PBE gives RuAu4 in #166 a net magnetic moment μ of 0.20 Bohr magnetons per atom. r²SCAN gives CoAg2Cu in #25 (at p = 9 GPa) a net magnetic moment μ of 0.46 Bohr magnetons per atom. PBE predicts that NiVAs2 in #31 (+1.6% strain applied along the [100] axis) has a net magnetic moment μ of 0.25 Bohr magnetons per atom. PBE+U predicts that Ni5AgF12 in #65 has a net magnetic moment μ of 0.06 Bohr magnetons per atom. r²SCAN gives RbFe2S3 in #63 a net magnetic moment μ of 0.83 Bohr magnetons per atom. r²SCAN predicts that CaCr2As2O10 in #70 has a net magnetic moment μ of 0.27 Bohr magnetons per atom. PW91 predicts that CdMnTe2 in #8 (-1.5% strain applied along the [010] axis) has a net magnetic moment μ of 0.00 Bohr magnetons per atom. PBE+U gives Li6CuCrF12 in #148 a net magnetic moment μ of 0.05 Bohr magnetons per atom.